Simulation summary

Q: What does rev-vdW-DF2 give for interstitially dissolved N in the subsurface region of NiSi(010) terminated by Ni and Si (axis convention b < a < c, θ(N) = 1.7 nm⁻², preferred site 0–2.15 Å deep) (remark: a host atom moved far off its site; metastable, as a structure with a displaced host atom lies lower)?
A: The maximum displacement of the host atoms is 1.48 Å and the elastic strain energy stored in the host lattice is 2.19 eV.

Task: estimate the rev-vdW-DF2 result for an interstitial N atom beneath the Ru(10-11) surface (N coverage of 1.5 atoms/nm², most favorable site at most 2.15 Å beneath the surface).
Answer: maximum displacement of the host atoms 0.53 Å and elastic strain energy stored in the host lattice 1.64 eV

Task: estimate the rev-vdW-DF2 result for the saddle point for O migration into the Al/Ni-terminated (110) surface of NiAl (θ_O = 5.7 nm⁻² (4 atoms/cell), least-bound adatom between its lowest on-surface minimum and its lowest subsurface minimum at depth ≤ 2.15 Å, rest of the adlayer still adsorbed) (remark: the saddle leads to a state with another adatom moved).
Answer: maximum displacement d$_{max}$ of any host atom in response to all O in the supercell 0.63 Å and lattice distortion energy of the host per cell, induced by all O atoms together 1.82 eV

Task: estimate the rev-vdW-DF2 result for the P adatom on Nb(110) (1.6 P/nm², most stable site).
Answer: maximum displacement of the host atoms 0.13 Å and elastic strain energy stored in the host lattice 0.16 eV

Task: estimate the rev-vdW-DF2 result for subsurface interstitial P under the Si-terminated NbSi2(10-12) surface (1.0 P atoms/nm², most stable site up to 2.15 Å deep) (remark: a host atom moved far off its site; metastable, as a structure with a displaced host atom lies over 1 eV lower).
Answer: maximum displacement of the host atoms 1.48 Å and elastic strain energy stored in the host lattice 3.92 eV

Q: What does rev-vdW-DF2 give for F absorbed interstitially just under the Si-terminated ZrSi$_2$(021) surface (with c < a < b, 1.6 fluorine atoms per square nanometre, lowest-energy site up to 2.58 Å beneath the surface)?
A: The maximum displacement of the host atoms is 1.18 Å and the elastic strain energy stored in the host lattice is 1.20 eV.

Task: estimate the rev-vdW-DF2 result for subsurface interstitial Cl under the Si-terminated C49-TiSi2(021) surface (axes a < c < b, 1.2 Cl atoms/nm², most stable site 2.37 to 4.73 Å deep) (remark: the real surface would probably be partly covered by its own adatoms; metastable, as a structure with a displaced host atom lies over 1 eV lower).
Answer: maximum displacement of the host atoms 1.11 Å and elastic strain energy stored in the host lattice 4.53 eV

Q: What does rev-vdW-DF2 give for interstitially dissolved S in the subsurface region of RhAl(110) terminated by Al and Rh (1.3 S atoms/nm², lowest-energy site 2.15–4.3 Å below the surface) (remark: metastable, as a structure with a displaced host atom lies lower)?
A: The maximum displacement of the host atoms is 0.86 Å and the elastic strain energy stored in the host lattice is 3.96 eV.

Q: What does rev-vdW-DF2 give for the transition state for diffusion of F into the Si/Ti-terminated Ti5Si3(0001) surface (the most weakly bound atom of an adsorbed layer of 10.4 F atoms/nm² (5 per cell), with the others left on the surface, between its most stable site on the surface and that up to 2.15 Å deep)?
A: The maximum displacement d$_{max}$ of any host atom in response to all F in the supercell is 1.71 Å and the lattice distortion energy of the host per cell, induced by all F atoms together is 5.28 eV.